Compound, Space group, System, Method, Calculated Eg [eV]
Pt5Se2S2, Pc, -, r²SCAN+SOC, 0.00
Al₅IrFe₄, P4/mmm, "(1 1 0) surface plane, 8.2 Å slab", GAM, 0.00